{"compound": "gaseous V(NtBu)Br3", "system": "name: tribromo(tert-butylimido)vanadium", "method": "binary-encounter-Bethe (BEB) theory on Hartree-Fock orbitals with an ωB97M-V threshold", "remark": "not checked against measurements; its ionization threshold is unsure", "total electron-impact ionization cross section at 70 eV [Å²]": 25.9, "total electron-impact ionization cross section at 100 eV [Å²]": 25.0, "total electron-impact ionization cross section at 200 eV [Å²]": 19.6, "total electron-impact ionization cross section at 500 eV [Å²]": 11.4, "total electron-impact ionization cross section at 1000 eV [Å²]": 6.92}